DFT results

1. LaYCo2Ge2C (Cm): r2SCAN formation energy -0.57 eV/atom
2. C7H7I2N (Pbcn): r2SCAN+rVV10 C 2p orbital occupancy per atom 2.8, centre of gravity of the occupied C 2p states with respect to the top of the valence band -5.01 eV, H 1s orbital occupancy per atom 0.7, centre of gravity of the occupied H 1s states with respect to the top of the valence band -5.17 eV, N 2p orbital occupancy per atom 3.5, centre of gravity of the occupied N 2p states with respect to the top of the valence band -4.14 eV